{"formula": "Ag (001) deposited on Y2O3 (110)", "xc": "r²SCAN+rVV10", "interface distance d_int [angstrom]": 2.37}
{"formula": "hexagonal WN (10-10)/orthorhombic IrGe (001) interface", "xc": "r²SCAN+rVV10", "work of separation per unit area [J m-2]": 1.49, "minimum distance across the interface d_min [angstrom]": 1.93, "work function of WN minus that of IrGe [eV]": 0.50}
{"formula": "Cmcm ZrSi2(001) on P-3m1 Ti2O(01-11)", "xc": "r²SCAN+rVV10", "work of separation per unit area [J m-2]": 2.86, "minimum distance across the interface d_min [angstrom]": 2.30, "work function of ZrSi2 minus that of Ti2O [eV]": 0.85}
{"formula": "cubic SrTiO3 (100) contacted by hexagonal MoN (10-10)", "xc": "r²SCAN+rVV10 with HSE06 band edges", "remark": "this method failed a lab check: a barrier's change between two metals on one substrate", "electron barrier height [eV]": 0.63, "hole barrier height [eV]": 2.71}
{"formula": "TaRh3 on Si(001)", "xc": "r²SCAN with HSE06 band edges", "remark": "this method failed its lab check", "electron barrier height [eV]": 0.53, "hole barrier height [eV]": 0.59}
{"formula": "GaN (10-10) with a Mg2Er overlayer", "xc": "r²SCAN with HSE06 band edges", "remark": "this method failed its lab check; 4f levels left out", "electron barrier height [eV]": 0.70, "hole barrier height [eV]": 2.46}
{"formula": "Cd2SeTe (001) with a Ta2Si overlayer", "xc": "DFT (r2SCAN)", "γ_int [J m-2]": 0.86}
{"formula": "C15 ScNi2 (100)/tetragonal Y2BiO2 (001) interface", "xc": "r²SCAN+rVV10", "work of separation per unit area [J m-2]": 2.48, "minimum distance across the interface d_min [angstrom]": 2.54, "work function of ScNi2 minus that of Y2BiO2 [eV]": -1.40}
{"formula": "F-43m CuCl(100) on F-43m ZnS(100), fit 2", "xc": "r²SCAN+rVV10 with HSE06 band edges", "remark": "this method missed its lab check", "VBO (CuCl − ZnS) [eV]": 0.88, "CBO (CuCl − ZnS) [eV]": -0.16}
{"formula": "film of tetragonal AlInAs2 (112) [zincblende (110)] on tetragonal CdSnP2 (110), coincidence cell 2", "xc": "hybrid DFT (HSE06)", "remark": "not checked against measurements", "VBO (AlInAs2 − CdSnP2) [eV]": 0.19, "CBO (AlInAs2 − CdSnP2) [eV]": 0.40}
{"formula": "Ir3Pb on amorphous ZrO2", "xc": "r²SCAN with HSE06 band edges", "remark": "a learned potential made the glass; doubtful", "hole barrier height [eV]": 3.49}
{"formula": "Fm-3m HoTe(100) on C2/m As2Te3(001)", "xc": "r²SCAN+rVV10", "remark": "this method failed a lab check: work of separation", "work of separation per unit area [J m-2]": 1.33}
{"formula": "Ga2AsSb (001) with a TiOs overlayer", "xc": "DFT (r2SCAN)", "γ_int [J m-2]": 1.04}
{"formula": "scheelite-type ZrGeO4 (001) contacted by cubic FeNi3 (100)", "xc": "r²SCAN+rVV10 with HSE06 band edges", "remark": "this method failed a lab check: a barrier's change between two metals on one substrate", "electron barrier height [eV]": 1.32, "hole barrier height [eV]": 4.50}
{"formula": "In in place of Ge at the interface of NiGe(001) on Ge(001)", "case": "1.03×10¹⁴ per cm²", "xc": "hybrid DFT (HSE06)", "remark": "the Fermi level reaches a band edge; this method puts another site lower; an idealized interface; the same calculation in r2SCAN failed its lab check", "barrier height for electrons (Φ_B,n) [eV]": 0.74, "valence-band Schottky barrier [eV]": 0.00}
{"formula": "crystalline MoNb deposited on amorphous ZrO2", "xc": "DFT (r2SCAN)", "remark": "a learned potential made the glass", "vacuum work function of the separated metal slab [eV]": 4.471, "unrelaxed work of separation [J m-2]": 2.847}
{"formula": "film of orthorhombic YF3 (101) on monoclinic LuNbO4 (010)", "xc": "r²SCAN+rVV10 with HSE06 band edges", "VBO (YF3 − LuNbO4) [eV]": -2.12, "CBO (YF3 − LuNbO4) [eV]": 2.99}
{"formula": "film of hexagonal ZnS (10-10) [4H polytype] on monoclinic SrNb2O6 (011)", "xc": "r²SCAN+rVV10 with HSE06 band edges", "VBO (ZnS − SrNb2O6) [eV]": 1.20, "CBO (ZnS − SrNb2O6) [eV]": 0.13}
{"formula": "orthorhombic PtGeSe (010) contacted by hexagonal TaB2 (10-12)", "xc": "r²SCAN+rVV10 with HSE06 band edges", "remark": "this method failed a lab check: a barrier's change between two metals on one substrate", "electron barrier height [eV]": 0.13, "hole barrier height [eV]": 0.76}
{"formula": "Fm-3m CoSi2(110) on Pnma GeSe(001)", "xc": "r²SCAN+rVV10", "minimum distance across the interface d_min [angstrom]": 2.25, "interfacial dipole [eV]": 0.70}
{"formula": "cubic SiC2N4 (110) contacted by hexagonal NiSb (10-11)", "xc": "r²SCAN+rVV10 with HSE06 band edges", "remark": "this method failed a lab check: a barrier's change between two metals on one substrate", "electron barrier height [eV]": 3.36, "hole barrier height [eV]": 2.20}
{"formula": "crystalline NbN on amorphous Al2O3 with 2 O/nm² between them", "xc": "r²SCAN with HSE06 band edges", "remark": "a learned potential made the glass; doubtful", "hole barrier height [eV]": 3.666}
{"formula": "I41/amd YSi2(101) on I41/a CaWO4(101)", "xc": "r²SCAN+rVV10", "remark": "this method failed a lab check: work of separation", "work of separation per unit area [J m-2]": 0.76}
{"formula": "rhombohedral InSe (0001) contacted by B27-TiB (001)", "xc": "r²SCAN+rVV10 with HSE06 band edges", "remark": "this method failed a lab check: a barrier's change between two metals on one substrate", "electron barrier height [eV]": 0.58, "hole barrier height [eV]": 0.54}